| compound | system | theory | remark | ⁹¹Zr Fermi contact term A_iso [MHz] |
|---|---|---|---|---|
| baddeleyite (zirconia) | C in an interstitial position (C_i), charge +1, spin 1/2, about C1 symmetry, nucleus: Zr with 7 O at 2.07 to 2.37 Å and 1 C at 2.34 Å, 2.34 Å from the atom with the most spin | r2SCAN on HSE06 geometries | this charge is never the stable one; the isotropic part is numerically unsure by about 3 MHz; the isotropic part lacks core polarization; in a test radical the isotropic part was over 25% off the all-electron value | 12.3 |